DFT results

With r²SCAN, we obtain for an O atom (bonded to 3 In; 2.86 Å from the defect) at an O vacancy holding one H (charge +1; as H on metal; the missing O was bonded to 3 In; nearest metals In at 2.1 Å, In at 2.2 Å, In at 2.3 Å, In at 3.5 Å and In at 3.8 Å) in In-Ga-Zn oxide (amorphous, 10:1:1 metal atomic ratio) (remark: such values missed their lab check; a learned potential made the glass) a quadrupole coupling C_Q of ¹⁷O of 5.89 MHz and a field-gradient asymmetry η of 0.27. With DD-PBE0 on r²SCAN geometries, we obtain for an extra Al atom in amorphous SiOₓ with x = 1.75 (charge 0, mean over cells) (remark: not checked against measurements; the glass is a bond-switching model) a barrier to migrate 10 Å from its lowest site of 2.46 eV. With r²SCAN+rVV10, we obtain for an inhibitor layer of ethanol (bound by EtOH → C2H5O* + ½ H2) on bare (110) face of molybdenum (1.54 nm² cell) (remark: this method missed its lab check on layers' densities and losses) a reaction energy per added molecule (from 0 to 0.7 per nm²) of -2.02 eV, a reaction energy per added molecule (from 0.7 to 1.3 per nm²) of -1.90 eV, a reaction energy per added molecule (from 1.3 to 2.6 per nm²) of -1.97 eV, a reaction energy per added molecule (from 2.6 to 3.3 per nm²) of -1.86 eV, a reaction energy per added molecule (from 3.3 to 4.6 per nm²) of -1.76 eV and a reaction energy per added molecule (from 4.6 to 5.2 per nm²) of -1.20 eV. Calculations on mode I cleavage on (100) in cubic iridium (Ir) (Fm$\bar{3}$m, no. 225) (cut between atomic planes 1.92 Å apart) with PBEsol on rescaled r²SCAN geometries (remark: not checked against measurements) yield a relaxed work of separation (both faces together, in the 1×1 cell) of 6.65 J/m², a rigid work of separation (both faces together, unrelaxed) of 6.91 J/m² and a peak traction (in rigid separation, estimated at r2SCAN's peak opening) of 50.1 GPa.